Simulation summary

The etch step (*O)2Si(OH)2 + HF(g) → (*O)2SiF(OH) + H2O(g) (HF replacing OH) on amorphous SiO<sub>2</sub> with an OH coverage of 4.1 nm⁻² (Si site, starting Si-O bonds (Å): 1.60, 1.63, 1.64, 1.64, cell 1.45 nm²) was studied in HSE06-D3(BJ)//r2SCAN+rVV10 (remark: not checked against measurements; one patch of a glass that a learned potential made; one site of one small amorphous model; the surface is metastable, as it has a lower form), where its adsorption energy before reaction (negative if bound) equals -0.74 eV.
Within HSE06-D3(BJ)//r2SCAN+rVV10 with a CCSD(T) cluster correction, the reaction N-SiBr3* + NH3 → N-SiBr2(NH2)* + HBr (co-reactant's ligand exchange; following N-H* + SiBr4 → N-SiBr3* + HBr; the grafted Si is bonded to one NH of the surface) on β-Si3N4(0001) with 6.0 NH2 and 6.0 NH per nm² (1.50 nm² cell) (remark: not checked against measurements) is found to have an adsorption energy before reaction (negative if bound) of -0.33 eV, a reaction energy (from the separated reactants to the separated products) of 0.26 eV, a reaction energy (from the separated reactants to the adsorbed products, before desorption) of -0.07 eV and a desorption energy of the gaseous product of 0.34 eV.
Within r2SCAN+rVV10, the etch step (*Ge)(*GeH)2GeF + HCl(g) → (*GeH)2GeClF + *GeH (HCl breaking the Ge-Ge back bond) on Ge(110) with a single hydrogen atom chemisorbed on each first-layer germanium atom (cell area 1.36 nm²) (remark: not checked against measurements) is found to have an adsorption energy before reaction (negative if bound) of -0.32 eV and a reaction energy (from the separated reactants to the product) of -0.24 eV.